Computed values

Q: What does B3LYP-D4/C-PCM with no outer waters give for TiO(H<sub>2</sub>O)<sub>5</sub>²⁺ (aq) (octahedral coordination, spin singlet)?
A: The O-H bond distance (most positive H) is 0.972 Å, the ZPE correction is 331.2 kJ mol⁻¹ and the coordination number of Ti is 6.